{"compound": "MoTe₂", "system": "Re-on-Mo substitution (ReMo) in a sheet, dopant: Re, 25%", "method": "DFT (LDA)", "work function [eV]": 4.31}
{"compound": "Ta₂Ti₂P₃N", "space_group": "I4/mmm, #139", "method": "SevenNet-0 (machine-learned potential)", "maximum phonon frequency at Γ (simulation cell) [cm^-1]": 395.3}
{"compound": "Sr₂MgB₂O₆ (100)", "space_group": "C2/m, #12", "system": "12.0 Å thick film", "method": "r2SCAN+rVV10", "electron affinity (EA) [eV]": 0.78}
{"compound": "PtPdGeSi", "space_group": "P21/m", "method": "PET-OMat-S (machine-learned potential)", "shear modulus (VRH average) [GPa]": 48.66, "E_VRH [GPa]": 130.7}